| Crystal | Space group | Case | Method | Calculated least direct gap [eV] | lab value |
|---|---|---|---|---|---|
| alpha-quartz-type GaAsO4 | P3121 | - | HSE06+D3 | 5.60 | - |
| K₄Nb₆O₁₇ (tetrapotassium hexaniobate) | Pna2₁, no. 33 | on the r2SCAN structure | PBE0 | 5.08 | band gap 3.3 eV |